a-InGaZnO4 cooled at a rate of 270 × 10¹² K/s, H atom (neighbours Ga at 1.51 Å (which has 3 O); nearest O at 2.24 and 2.64 Å) at an O vacancy with one H 4.0 Å away (charge -1; as H on metal; the missing O was bonded to 2 In and 1 Ga; the metals nearest to the vacant site are Zn at 1.7 Å, In at 2.0 Å, In at 2.5 Å, Zn at 3.0 Å and Ga at 3.5 Å); r²SCAN (remark: such values missed their lab check, which had only other elements; a learned potential made the glass; it may ionize in a larger cell; metals trap two of the electrons, and in HSE06 such forms are almost never as stable as charge +1); ²H NMR quadrupolar coupling parameter C_Q: 0.096 MHz; quadrupole asymmetry parameter η: 0.05